DFT results

a-SiO₂ with a surface OH coverage of 4.1 per nm², reaction OH* + iPrOH → OiPr* + H2O (iPrOH = isopropanol), 1.45 nm² supercell by optB88-vdW//r2SCAN+rVV10 (remark: r2SCAN+rVV10 missed its lab check on barriers; one patch of a glass that a learned potential made; the slab has a lower form) -> barrier height measured from the adsorbed state 1.55 eV, E_TS − E(separated reactants) 0.32 eV
otherwise H-passivated Si(001)-2×1 surface, reaction Si3H8(g) → SiH(SiH3)2* + H* (dissociative adsorption) at neighbouring atoms of two dimers in one row (bare Si and bare Si), 2.36 nm² surface cell by HSE06-D3(BJ)//r2SCAN+rVV10 (remark: r2SCAN+rVV10 missed its lab check on barriers; the saddle may be that of another motion) -> ΔE‡ (from the adsorbed state) 0.10 eV, saddle-point energy relative to the separated reactants -0.64 eV, barrier for the reverse reaction 2.39 eV, effective energy barrier (largest climb from any state to any later state on the path) 0.10 eV